{"compound": "W (tungsten)", "space_group": "Im-3m, No. 229", "method": "DFT (r2SCAN)", "remark": "not checked against measurements", "W Frenkel pair formation energy (defects far apart) [eV]": 14.33}